First-principles data

crystal; system; functional; remark; ΔE_des of the etch product [eV]
(111) facet of CdF2; reaction CdCl* + F* → Cd vacancy + CdFCl(g) at a top Cd atom (originally bonded to 7 F), 1.50 nm² cell; HSE06-D3(BJ)//r2SCAN+rVV10; not checked against measurements; 4.20
fluorinated monoclinic HfO2(-111), with 18.3 F per nm²; reaction Hf(OCH3)* + 3 F* → Hf vacancy + HfF3(OCH3)(g) at a top Hf atom (originally bonded to already come out onto the surface, 6.3 Å from its site, and has 6 F), in a rebuilt form of the surface, 1.31 nm² cell; RPBE//r2SCAN+rVV10; "not checked against measurements; includes a rearrangement of the surface; the surface has many rebuilt forms, and lower ones may exist; the surface is metastable, as it has a lower form"; 0.02
F-covered amorphous Al2O3 (7.2 F atoms/nm²); reaction Al(NMe2)* + 2 F* → Al vacancy + AlF2(NMe2)(g) at a top Al atom (originally bonded to 2 O and 2 F), 1.11 nm² cell; r2SCAN+rVV10; "not checked against measurements; one patch of a glass that a learned potential made; the surface is metastable, as it has a lower form"; 3.22
fluorinated ZnO(10-10) in the wurtzite structure, 11.9×10¹⁴ F/cm²; reaction Zn(hfac)2* → Zn vacancy + Zn(hfac)2(g) at a top Zn atom (originally bonded to 4 F and 1 O), 1.34 nm² cell; rev-vdW-DF2//r2SCAN+rVV10; "not checked against measurements; a structure isn't fully relaxed; the surface is metastable, as it has a lower form"; 1.56
α-AlF3(11-20); reaction Al(NH3)* + 3 F* → Al vacancy + AlF3(NH3)(g) at a top Al atom (originally bonded to 5 F), 1.39 nm² cell; ωB97M-V//r2SCAN+rVV10; not checked against measurements; 4.42
(10-14) facet of MgCl2; reaction Mg(NH2)* + Cl* → Mg vacancy + MgCl(NH2)(g) at a top Mg atom (originally bonded to 5 Cl), 1.56 nm² cell; r2SCAN+rVV10; not checked against measurements; 3.89
exposed (100) plane of delta-phase ZnCl2; reaction Zn(CH3)2* → Zn vacancy + Zn(CH3)2(g) at a top Zn atom (originally bonded to 4 Cl), 1.82 nm² cell; HSE06-D3(BJ)//r2SCAN+rVV10; "not checked against measurements; a state may be metastable"; 1.27
(100)-oriented β-ZrF4 surface; reaction Zr(NH2)2* + 2 F* → Zr vacancy + ZrF2(NH2)2(g) at a top Zr atom (originally bonded to 6 F), 1.54 nm² cell; rev-vdW-DF2//r2SCAN+rVV10; "not checked against measurements; a state may be metastable"; 3.29